First-principles data

When orthorhombic Mo₃In (Cmmm) (at the lattice parameters of Nb₃In) is calculated with HSE06, the computed E_gap is 0.0 eV.
We ran r2SCAN+rVV10 on monoclinic ordered Sn₀.₇₅Ge₀.₂₅Se (Pm) and found that its lattice parameter a is 4.574 Å, its length of lattice vector b is 4.043 Å, its c is 11.42 Å, its mass density is 5.857 g cm⁻³, its mean nearest-neighbour distance is 2.679 Å and its conventional unit cell angle β is 90.19 °.
We ran PET-OMAD-S (machine-learned potential) on trigonal ordered Na₀.₅Li₀.₅BeAs (P-3m1) (remark: without LO-TO splitting) and found that its ω_max(Γ) is 591 cm^-1.
We ran G0W0+BSE on baddeleyite-type hafnia (under uniaxial strain of +2% in the [001] direction) and found that its index of refraction n at a wavelength of 589 nm accounting for electron-hole attraction is 2.170. When HfO2 (monoclinic, P21/c) is measured, the refractive index is 1.88 (film, at 630 nm, sputtered 120 min, 410 nm thick, spectrophotometry).
We ran HSE06 on Mo2Si (P4/nmm) and found that its electronic density of states near the Fermi level (within about 0.2 eV) is 0.512 states/eV per atom.
We ran r2SCAN on tetragonal dizirconium silicide (Zr₂Si) (I4/mcm) and found that its bulk modulus is 132 GPa.
When YTiN (P4/nmm) is calculated with TM, the ΔHf is -1.2 eV/atom.
We ran HSE06+D3(BJ) on 4H-tin(IV) sulfide (+1.12% [1-100]/[0001] shear strain) and found that its computed direct band gap is 2.410 eV. In the lab, unstrained SnS2 (CdI2 type, P-3m1) shows a smallest direct gap of 2.88 eV (single crystal, forbidden direct transitions, optical absorption).
When tetragonal NiAu (P4/nmm) is calculated with LDA, the electronic density of states near the Fermi level (within about 0.2 eV) is 1.203 states/eV per atom, the average vF is 2.173 10⁵ m/s, the spin polarization P close to the Fermi level is -59.84 % and the maximum local spin moment is 0.460 Bohr magnetons.
When tetragonal AgPt (P4/nmm) is calculated with HSE12, the electronic density of states near the Fermi level (within about 0.2 eV) is 0.358 states/eV per atom and the average vF is 9.504 10⁵ m/s.
We ran AM05 on orthorhombic Zr₂TaN₃ (Immm) (remark: doubtful: it includes the strain energy of another functional's geometry) and found that its ΔHf is -1.6 eV/atom.
We ran LDA on orthorhombic BaCaMgTe₃ (Cmcm) and found that its computed direct band gap is 1.543 eV.